fluorinated monoclinic HfO2(001) surface with 7.6 bridging F atoms per nm², Cl atom (bonded to Mo, and to Hf of the surface) of intact adsorbed MoO2Cl2, surface coverage 0.95 nm⁻² by PBEsol ΔSCF on r2SCAN+rVV10 geometries (remark: not checked against measurements; one of several forms of this termination; the surface is metastable, as it has a lower form; partly dissociated, with a bond stretched by over 18%) -> Cl 2p3/2 binding energy minus that of Cl bonded to Mo in gaseous MoO2Cl2 -2.14 eV
NH2- and H-passivated Si(100)-2×1 (one of each per dimer, NH2 lining one side of the row and H the other), Cl atom (bonded to Al; one of 3 alike) of intact adsorbed AlCl3, surface coverage 0.85 nm⁻² by r2SCAN ΔSCF on r2SCAN+rVV10 geometries (remark: not checked against measurements) -> Cl 2p3/2 binding energy minus that of Cl bonded to Al in gaseous AlCl3 -3.05 eV, initial-state contribution to the Cl 2p3/2 core-level shift relative to Cl bonded to Al in gas-phase AlCl3 -1.62 eV, final-state relaxation contribution to the Cl 2p3/2 chemical shift from chlorine bonded to aluminum in the free AlCl3 molecule -1.43 eV